First-principles data

Crystal, Case, Method, Displacement of Mo along the outward surface normal after 13.73 fs [Å], Displacement of Mo along the outward surface normal after 26.35 fs [Å], Displacement of Mo along the outward surface normal after 43.23 fs [Å], Displacement of Mo along the outward surface normal after 61.49 fs [Å], Displacement of Mo along the outward surface normal after 77.41 fs [Å], Displacement of Mo along the outward surface normal after 97.03 fs [Å]
"(100) surface of molybdenum, initially bare, with 10.1 fluorine atoms added per square nanometer", "recoil ejection of Mo from the surface, kick along the outward normal to the Mo atom, which has 9 Mo-Mo and 2 Mo-F bonds to the surface and lies 1.43 Å below the highest atom, 0.79 nm² cell at 0 K, one trajectory after a recoil of 9.609 eV", r2SCAN molecular dynamics, 0.58, 1.02, 1.54, 2.08, 2.52, 3.02